Simulation summary

Crystal, Space group, Method, E_form [eV per atom]
ternary skutterudite Ge3Ir2Se3, R-3, r²SCAN, -0.52
Sr2Ir, "Fm-3m, #225", r²SCAN, -0.11